Task: estimate the r2SCAN+rVV10 result for BaHI(001) with a ZrSi$_{2}$(010) overlayer.
Answer: closest atomic contact across the interface 3.06 Å and interface dipole (ID) 0.698 eV

Task: estimate the r2SCAN+rVV10 result for CaHCl(001) with a Pb(100) overlayer.
Answer: closest atomic contact across the interface 3.60 Å and interface dipole (ID) 0.227 eV

Task: estimate the r2SCAN+rVV10 result for ZnGeN$_{2}$(010) with a TmAu(110) overlayer.
Answer: closest atomic contact across the interface 2.14 Å and interface dipole (ID) -1.69 eV

Task: estimate the r2SCAN+rVV10 result for MoO$_{3}$(100) with a Ni$_{2}$Si(001) overlayer.
Answer: closest atomic contact across the interface 1.63 Å and interface dipole (ID) -1.53 eV

Task: estimate the r2SCAN+rVV10 result for AlP(110) with a TiAl$_{3}$(112) overlayer.
Answer: closest atomic contact across the interface 2.44 Å and interface dipole (ID) -0.441 eV

Q: What does r2SCAN+rVV10 give for TlF$_{3}$(101) with a Nb$_{3}$Pt(100) overlayer?
A: The closest atomic contact across the interface is 1.92 Å and the interface dipole (ID) is -2.92 eV.

Task: estimate the r2SCAN+rVV10 result for Zn$_{3}$P$_{2}$(101) with a Zr$_{5}$Si$_{3}$(0001) overlayer.
Answer: closest atomic contact across the interface 2.43 Å and interface dipole (ID) -0.784 eV

Task: estimate the r2SCAN+rVV10 result for CuInTe$_{2}$(110) with a TmIn$_{3}$(110) overlayer.
Answer: closest atomic contact across the interface 2.61 Å and interface dipole (ID) -0.908 eV